Ta2Nb2Ru (I4/mmm), (110) surface, 4.5 Å film by HSE → workfunction 4.54 eV
PtZr2Mg (P4mm), (110) surface, 4.7-Å-thick slab by r²SCAN → workfunction 3.67 eV
Hf2TaSSe5, neutral Se vacancy (site 1 of 5) in a sheet, 27-atom cell by r²SCAN → workfunction 4.94 eV
SrAuBi (P63mc), (11-20) surface, 12.1 Å film by r²SCAN → workfunction 3.57 eV
IrScY (P-62m), (10-10) surface, 6.1-Å-thick slab by vdW-DF-C09 → workfunction 2.39 eV
MgLaPd2Ge2 (P-3m1), (10-10) surface, 7.5 Å film by v2-sregTM → workfunction 4.52 eV
Co2AsTe2 (P63/mmc), sheet, 4 layers by HSE06+D3(BJ) (remark: doubtful) → workfunction 5.03 eV
AlAg6 (R-3), (0001) surface, 9.3-Å-thick slab by GGA-PBEsol → workfunction 4.70 eV
Sc2Rh3Ga (P-3m1), (10-10) surface, 11.4 Å film by HSE → workfunction 3.72 eV
InSbSe3, Hg atom occupying an In lattice site (Hg_In) in a sheet, site fraction 1/4 by TPSS (remark: doubtful) → workfunction 5.38 eV
GeSeTe (Pmm2), 2D slab, number of layers: 5 by DFT-LDA (remark: doubtful) → workfunction 4.52 eV
InCu2Ba (P63/mmc), (10-10) surface, 3.9-Å-thick slab by r²SCAN → workfunction 3.31 eV